O12 Si3 Sn1 Ti2 (P1, no. 1) / PBE+U (remark: doubtful: it includes the strain energy of another functional's geometry) / energy relative to the composition-weighted average of TiSiO4 and SnSiO4 in their P2 forms: -0.995 meV/atom